- SiH3N(CH3)2 adsorbed on the Si-terminated Mo5Si3(110) surface: optB88-vdW//rev-vdW-DF2 (remark: the same calculation in rev-vdW-DF2 missed its lab check; some starts fell apart, so it may be short-lived) Ead (negative = bound) -1.41 eV, E_form using CH4, NH3, SiH4 and H2 gases as references 0.17 eV
- atomic Cl adsorbed on GaAs(100)-(2×2), ending in As-S pairs, coverage 0.78 per nm²: rev-vdW-DF2//r²SCAN+rVV10 (remark: not checked against measurements) energy of adsorption, negative when adsorption is favorable -2.21 eV, Ead referenced to 0.5 Cl2 -0.80 eV
- CO adsorbed on GaN(0001) with OH on 3/4 of the top Ga atoms and H2O on the remaining 1/4, coverage 0.95 per nm², intact: r²SCAN+rVV10 (remark: not checked against measurements; the slab has an unscreened polarization field; the surface is metastable, as it has a lower form; at best metastable, as a reacted form is lower in r2SCAN+rVV10) energy of adsorption, negative when adsorption is favorable -0.20 eV
- VCl4 adsorbate on a hydroxylated α-Al2O3(0001) surface with a bridging OH coverage of 15.3 per nm², coverage 0.73 per nm², intact: HSE06-D3//r²SCAN+rVV10 (remark: not checked against measurements; a bond of the surface opens) energy of adsorption, negative when adsorption is favorable -2.07 eV
- Rh(Me-amd)(CO)2 adsorbed on Rh(111), Me-amd: N,N'-dimethylacetamidinate: RPBE//rev-vdW-DF2 (remark: the same calculation in rev-vdW-DF2 missed its lab check) Ead (negative = bound) -0.97 eV, formation energy with Rh(s), CH4(g), NH3(g), H2O(g) and H2(g) as reference species 8.84 eV
- NH3 precursor or reactant on an unpassivated monoclinic HfO2(001) surface, coverage 0.95 per nm², intact: RPA+rSE@PBEsol//r²SCAN+rVV10 (remark: not checked against measurements; the surface is metastable, as it has a lower form) energy of adsorption, negative when adsorption is favorable -1.64 eV
- BuNH2 adsorbed on Si0.5Ge0.5(100)-(2×1), with one H on each dimer atom, coverage 0.82 per nm², intact: HSE06-D3//r²SCAN+rVV10 (remark: not checked against measurements; one random arrangement of the alloy) energy of adsorption, negative when adsorption is favorable -0.45 eV
- SiMe3(NMe2) adsorbed on bare rutile TiO2(110), coverage 0.87 per nm², intact: ωB97M-V//r²SCAN+rVV10 (remark: not checked against measurements; depends on the slab's thickness) energy of adsorption, negative when adsorption is favorable -1.26 eV
- B2H6 on α-cristobalite SiO2 (101) with 4.9 CH3 groups bonded to Si per square nanometre, coverage 0.61 per nm², intact: HSE06-D3//r²SCAN+rVV10 (remark: not checked against measurements) energy of adsorption, negative when adsorption is favorable -0.26 eV
- N2 surface species on an MoSi2(112) slab (tetragonal, Si-terminated): optB88-vdW//rev-vdW-DF2 (remark: the same calculation in rev-vdW-DF2 missed its lab check) Ead (negative = bound) -0.16 eV, formation energy referenced to gas-phase NH3 and H2 1.39 eV
- SiMe3Cl adsorbed on amorphous Si2N2O with 1.7 NH2, 3.4 OH and 3.4 NH per nm², coverage 0.85 per nm², intact: rev-vdW-DF2//r²SCAN+rVV10 (remark: not checked against measurements; one small patch, and a learned potential made the glass; the surface is metastable, as it has a lower form) energy of adsorption, negative when adsorption is favorable -0.54 eV
- SiH(NMe2)3 adsorbed on bare AlN(10-10), coverage 1.08 per nm², intact: rev-vdW-DF2//r²SCAN+rVV10 (remark: not checked against measurements; at best metastable, as a reacted form is lower in r2SCAN+rVV10) energy of adsorption, negative when adsorption is favorable -2.30 eV
- fluorine adatom on NH-precovered ruthenium (0001) (9.8 × 10¹⁴ NH per cm²), 1.02 nm² cell: optB88-vdW//rev-vdW-DF2 (remark: the same calculation in rev-vdW-DF2 missed its lab check on clean surfaces; the layer rearranges into a higher form than its reference, and a lower one may exist) Ead (negative = bound) -4.26 eV, adsorption energy relative to that on the clean surface (positive = destabilized) -0.01 eV
- HF on OH/H-terminated Si(100)-(2×1), one of each per dimer, with the OH groups all on one side of the dimer row, coverage 0.85 per nm², intact: RPBE-D3//r²SCAN+rVV10 (remark: not checked against measurements) energy of adsorption, negative when adsorption is favorable -0.61 eV
- adsorbed AlF3 on the Al-terminated γ-TiAl(110) surface: r²SCAN+rVV10//rev-vdW-DF2 (remark: the same calculation in rev-vdW-DF2 missed its lab check; the slab's lower magnetic state isn't used) Ead (negative = bound) -2.48 eV, ΔEf (vs. Al(s), HF(g), H2(g)) -6.27 eV
- SiMe3Cl adsorbed on bare hexagonal La2O3(0001), coverage 0.83 per nm², intact: rev-vdW-DF2//r²SCAN+rVV10 (remark: not checked against measurements; at best metastable, as a reacted form is lower in r2SCAN+rVV10) energy of adsorption, negative when adsorption is favorable -0.45 eV
- CH3CHCH2 adsorbed on Mo/N-terminated β-Mo2N(001): optB88-vdW//rev-vdW-DF2 (remark: the same calculation in rev-vdW-DF2 missed its lab check) Ead (negative = bound) -1.40 eV, formation energy referenced to gas-phase CH4 and H2 1.40 eV
- H2O/hydroxylated bixbyite In2O3(111), bridging OH density 3.4 nm⁻², coverage 0.56 per nm², intact: RPA@PBEsol//r²SCAN+rVV10 (remark: not checked against measurements) energy of adsorption, negative when adsorption is favorable -0.93 eV
- CHCOH adsorbed on Cu(111): optB88-vdW//rev-vdW-DF2 (remark: the same calculation in rev-vdW-DF2 missed its lab check) Ead (negative = bound) -1.86 eV, reaction energy to form it from the gases CH4, H2O and H2 3.57 eV
- N2 adsorbed on F-precovered Ir(111) with 13.6 F atoms per nm², 1.03 nm² cell: optB88-vdW//rev-vdW-DF2 (remark: the same calculation in rev-vdW-DF2 missed its lab check on clean surfaces) Ead (negative = bound) -1.04 eV, adsorption energy relative to that on the clean surface (positive = destabilized) -0.44 eV
- HfCl3 adsorbed on Si-terminated HfSi(210) (axes b < c < a): rev-vdW-DF2 (remark: this method missed its lab check) Ead (negative = bound) -3.86 eV, ΔEf (vs. Hf(s), HCl(g), H2(g)) -6.41 eV
- tBuOH adsorbed on hydroxylated monoclinic ZrO2(-111), with 4.5 bridging OH per nm², coverage 0.75 per nm², intact: r²SCAN+rVV10 (remark: not checked against measurements; a bond of the surface opens) energy of adsorption, negative when adsorption is favorable -1.36 eV
- RhH(PF3)4 on Si-terminated MnP-type RhSi(011), axes b < a < c: RPBE//rev-vdW-DF2 (remark: the same calculation in rev-vdW-DF2 missed its lab check) Ead (negative = bound) 0.37 eV, E_form using solid Rh and HF, PH3 and H2 gases as references -5.24 eV
- CoCp2 adsorbed on Co(0001): r²SCAN+rVV10//rev-vdW-DF2 (remark: the same calculation in rev-vdW-DF2 missed its lab check) Ead (negative = bound) -1.33 eV, ΔEf (vs. Co(s), CH4(g), H2(g)) 12.49 eV